DFT results

Calculations on trigonal Cr2Si (space group P-3m1) with DFT (r2SCAN) (remark: doubtful) yield a density of states N(E) averaged over approximately E_F ± 0.2 eV of 0.514 states/eV per atom, a spin polarisation of the electronic states near the Fermi level of -99.73 % and a largest on-site spin moment of 2.008 μ_B.

With optB88-vdW, we obtain for orthorhombic CoMnSc (space group Imma) (remark: not the ground state) a density of states N(E) averaged over approximately E_F ± 0.2 eV of 0.930 states/eV per atom, a spin polarisation of the electronic states near the Fermi level of 8.51 % and a largest on-site spin moment of 0.880 μ_B.

With vdW-DF-cx, we obtain for TiPd3Si3Ge (space group Pm) a density of states N(E) averaged over approximately E_F ± 0.2 eV of 0.499 states/eV per atom.

Calculations on B2 RhFe (space group Pm-3m) with DFT (r2SCAN) yield a density of states N(E) averaged over approximately E_F ± 0.2 eV of 0.791 states/eV per atom, an avg. Fermi velocity v_F of 3.234 10⁵ m/s, a spin polarisation of the electronic states near the Fermi level of -80.59 % and a largest on-site spin moment of 3.378 μ_B. Measurements on it find an ordered moment of 3.2 μB (CsCl type, for Fe, ferromagnetic phase, neutron diffraction).

Calculations on cubic RuSi2 (space group Fm-3m) (on the lattice of CoSi2) with DFT-PBE yield a density of states N(E) averaged over approximately E_F ± 0.2 eV of 0.597 states/eV per atom and an avg. Fermi velocity v_F of 6.551 10⁵ m/s.

With DFT-PBE, we obtain for monoclinic ReMo2S6 (space group Cm) (-4.5% biaxial strain in the (001) plane) a density of states N(E) averaged over approximately E_F ± 0.2 eV of 0.310 states/eV per atom.

With PW91, we obtain for orthorhombic NiPdPtFe (space group Pmmm) a density of states N(E) averaged over approximately E_F ± 0.2 eV of 0.854 states/eV per atom, an avg. Fermi velocity v_F of 3.013 10⁵ m/s, a spin polarisation of the electronic states near the Fermi level of -57.67 % and a largest on-site spin moment of 3.221 μ_B.

With DFT (LDA), we obtain for hexagonal WTaSe2Te2 (space group P-6m2) (at 6 GPa) a density of states N(E) averaged over approximately E_F ± 0.2 eV of 0.503 states/eV per atom.